DFT results

At the HISS level, Fe25Ir2 [R3m, #160] (far pair) (remark: doubtful) shows a total magnetization of the cell of 74.49 μ_B.
At the LDA level, P at the O position (P_O) (site 2 of 3) in Ba2In2O5 (barium indate) [Ima2, #46] (1 in 20) shows a total magnetization of the cell of 1 μ_B and a maximum local spin moment of 0.600 μ_B.